{"compound": "a-SiO2 slab with 4.1 surface OH per nm²", "system": "(benzene)(1,3-cyclohexadiene)ruthenium adsorbed on a full inhibitor layer of bis(dimethylamino)dimethylsilane (bound by SiMe2(NMe2)2 + H* → SiC4H12N* + C2H7N; 2.1 per nm²), 1.45 nm² cell, gas at 10 Pa", "method": "transition-state theory on optB88-vdW//r²SCAN+rVV10", "remark": "not checked against measurements; one patch of a glass that a learned potential made; the slab has a lower form; with estimated vibrations", "log10 of the fractional coverage of physisorbed or chemisorbed intact molecules in equilibrium with the gas at 250 °C, not counting reactions": -4.9}
{"compound": "clean (111) facet of Cu", "system": "(cyclopentadienyl)tris(dimethylamido)hafnium adsorbed on a full inhibitor layer of benzotriazole (bound by benzotriazole → C6H4N3* + ½ H2; 4.7 per nm²), 1.48 nm² cell, gas at 10 Pa", "method": "transition-state theory on optB88-vdW//r²SCAN+rVV10", "remark": "not checked against measurements; with estimated vibrations", "log10 of the fractional coverage of physisorbed or chemisorbed intact molecules in equilibrium with the gas at 250 °C, not counting reactions": -8.2}
{"compound": "bare W(110)", "system": "tricarbonyl(cycloheptatriene)molybdenum adsorbed on a full inhibitor layer of 3-hexyne (bound by hexyne → C6H9* + ½ H2; 3.4 per nm²), 1.48 nm² cell, gas at 10 Pa", "method": "transition-state theory on rev-vdW-DF2//r²SCAN+rVV10", "remark": "not checked against measurements; with estimated vibrations", "log10 of the fractional coverage of physisorbed or chemisorbed intact molecules in equilibrium with the gas at 250 °C, not counting reactions": -9.9}
{"compound": "bare TiN(100)", "system": "MoCl5 adsorbed on a full inhibitor layer of 3-hexyne (bound by hexyne → C6H9* + ½ H2; 2.8 per nm²), less one molecule per cell,, 1.78 nm² cell, gas at 10 Pa", "method": "transition-state theory on rev-vdW-DF2//r²SCAN+rVV10", "remark": "not checked against measurements; its electronic state is in doubt; with estimated vibrations", "log10 of the fractional coverage of physisorbed or chemisorbed intact molecules in equilibrium with the gas at 400 °C, not counting reactions": 0.0}
{"compound": "wurtzite CoO(0001) with 5.7 bridging OH per nm² (a model of cobalt's native oxide)", "system": "bis(ethylcyclopentadienyl)ruthenium adsorbed, 1.40 nm² cell, gas at 10 Pa", "method": "transition-state theory on r²SCAN+rVV10", "remark": "not checked against measurements", "log10 of the fractional coverage of physisorbed or chemisorbed intact molecules in equilibrium with the gas at 250 °C, not counting reactions": -4.2}
{"compound": "a-HfO2 slab with 6.7 surface OH per nm²", "system": "tetrakis(tert-butoxo)hafnium adsorbed on a full inhibitor layer of butanethiol (bound by BuSH + OH* → C4H9S* + H2O; 3.3 per nm²), 1.19 nm² cell, gas at 10 Pa", "method": "transition-state theory on r²SCAN+rVV10", "remark": "not checked against measurements; crowded by its periodic images; one patch of a glass that a learned potential made; with estimated vibrations", "log10 of the fractional coverage of physisorbed or chemisorbed intact molecules in equilibrium with the gas at 250 °C, not counting reactions": -7.7}
{"compound": "bare Ru(0001)", "system": "tricarbonyl(1,3-cyclohexadiene)ruthenium adsorbed on a full inhibitor layer of pyridine (bound by pyridine → pyridine*; 2.5 per nm²), less one molecule per cell,, 1.57 nm² cell, gas at 10 Pa", "method": "transition-state theory on optB88-vdW//r²SCAN+rVV10", "remark": "not checked against measurements; with estimated vibrations", "log10 of the fractional coverage of physisorbed or chemisorbed intact molecules in equilibrium with the gas at 250 °C, not counting reactions": 0.0}
{"compound": "a-Al2O3 slab with 7.2 surface OH per nm²", "system": "HfCl4 adsorbed, 1.11 nm² cell, gas at 10 Pa", "method": "transition-state theory on r²SCAN+rVV10", "remark": "not checked against measurements; includes a surface proton's move; one patch of a glass that a learned potential made; the slab has a lower form", "log10 of the fractional coverage of physisorbed or chemisorbed intact molecules in equilibrium with the gas at 250 °C, not counting reactions": 0.0}
{"compound": "a-Si3N4 surface bearing 4.3 NH2 groups and 4.3 NH groups per nm²", "system": "MoO2Cl2 adsorbed on a full inhibitor layer of HCOOH (bound by HCOOH + NH2* → CHO2* + NH3; 4.3 per nm²), less one molecule per cell,, 1.16 nm² cell, gas at 10 Pa", "method": "transition-state theory on rev-vdW-DF2//r²SCAN+rVV10", "remark": "not checked against measurements; one patch of a glass that a learned potential made; the slab has a lower form; with estimated vibrations", "log10 of the fractional coverage of physisorbed or chemisorbed intact molecules in equilibrium with the gas at 400 °C, not counting reactions": -6.0}
{"compound": "clean (110) facet of Mo", "system": "MoO2Cl2 adsorbed on a full inhibitor layer of butanal (bound by butanal → C4H7O* + ½ H2; 5.9 per nm²), less one molecule per cell,, 1.54 nm² cell, gas at 10 Pa", "method": "transition-state theory on r²SCAN+rVV10", "remark": "not checked against measurements; the adsorbed precursor is ionized, so this holds only at about one per cell; with estimated vibrations", "log10 of the fractional coverage of physisorbed or chemisorbed intact molecules in equilibrium with the gas at 400 °C, not counting reactions": -7.2}